First-principles data

We ran DFT-HSE06 on rhombohedral NaInS2 [R-3m] and found that its net magnetic moment μ is 0.00 μB per atom. When rhombohedral CaMg6Ga2 [R-3m] is calculated with DFT-r2SCAN, the net magnetic moment μ is 0.00 μB per atom.